Simulation summary

C2 In1 Mn2 (Cmmm) by HSE (remark: not the ground state; doubtful) => atomic volume 13.2 Å3/atom
SrCa2O3 (P-3m1) by PET-OMat-S (machine-learned potential) => bulk modulus B_0 96 GPa
Ni1 Si3 Ta1 Zr1 (Amm2) by r²SCAN => crystallographic density D_x 7.420 g/cm3, average nearest-neighbour interatomic distance 2.522 Å, cell parameter a 3.635 Å, b-axis lattice constant 3.729 Å, c-axis length 13.71 Å, ⟨d⟩ from the Ta site to its 10 NNs 2.651 Å
Cl1 O3 Tl1 (R3m) by RS-DDH => theoretical smallest valence-to-conduction band gap at the same k-point 6.660 eV
As2 Lu1 Mg2 (P-3m1) by HSE (remark: doubtful: it includes the strain energy of another functional's geometry) => ΔE_f -0.92 eV per atom
Al2 Ga3 In1 N6 (Pmm2) by HSE12 => theoretical E_g 3.06 eV
Ir1 Sb2 (Fm-3m) by GGA-PBEsol => density of electronic states g(E) within roughly 0.2 eV on either side of the Fermi level 0.478 states/eV per atom, Fermi velocity averaged over the Fermi surface 7.032 10⁵ m/s, free-carrier plasma energy averaged over all directions 5.668 eV, ρ × λ (directional average) 12.28 10⁻¹⁶ Ω m²
CuAl7 (Fmmm) by r²SCAN => atomic volume 15.3 Å3/atom
Na2ZnO2 (Ibam) by r²SCAN (remark: without LO-TO splitting) => top zone-centre optical mode 524 cm-1
Ge2 Rh1 (Fm-3m) by HSE (remark: without LO-TO splitting) => top zone-centre optical mode 189 cm-1
Ba3As2P4N8O6 (P-1), +2.4% uniaxial strain along [001] by r²SCAN => static dielectric constant ε_0 11.4
Be4 O3 S1 (Amm2), (001) plane strained biaxially by -1% by r2SCAN+D3(BJ) => atomic volume 8.6 Å3/atom